First-principles data

Ti2Ru3Ga (space group P-3m1)
functional: r2SCAN meta-GGA
lattice constant a: 4.304 Å
lattice constant c: 10.52 Å

Mo2VSe5Te (space group Cm)
functional: r2SCAN+D3(BJ)
lattice constant a: 16.23 Å
lattice constant b: 3.348 Å
lattice constant c: 7.647 Å
density: 6.632 g/cm³
mean distance to the nearest neighbour: 2.525 Å
β of the conventional cell: 112.8 °

HfCu2 (space group P6/mmm)
functional: r2SCAN meta-GGA
lattice constant a: 4.235 Å
lattice constant c: 2.855 Å

Fe3Co5Ni2 (space group Cm)
functional: GGA-PBEsol
lattice constant a: 15.19 Å
lattice constant b: 2.452 Å
lattice constant c: 5.883 Å
density: 9.086 g/cm³
mean distance to the nearest neighbour: 2.435 Å
β of the conventional cell: 104.8 °

TaRuRhGa (space group I-4m2)
functional: r2SCAN meta-GGA
lattice constant a: 4.151 Å
lattice constant c: 6.812 Å
density: 12.86 g/cm³
mean distance to the nearest neighbour: 2.685 Å
shortest distance between two atoms: 2.685 Å

Nb6Mo5Rh (space group Immm)
functional: r2SCAN meta-GGA
lattice constant a: 4.537 Å
lattice constant b: 6.412 Å
lattice constant c: 13.64 Å
density: 9.539 g/cm³
mean distance to the nearest neighbour: 2.771 Å
shortest distance between two atoms: 2.765 Å

MgZn2Se2S (space group Cm)
functional: r2SCAN meta-GGA
lattice constant a: 6.947 Å
lattice constant b: 11.98 Å
lattice constant c: 4.008 Å
density: 4.205 g/cm³
mean distance to the nearest neighbour: 2.396 Å
mean distance from S to its 4 nearest neighbours: 2.391 Å

Rb2Ag2HfS4 (space group C222)
functional: r2SCAN meta-GGA
lattice constant a: 6.088 Å
lattice constant b: 13.51 Å
lattice constant c: 6.063 Å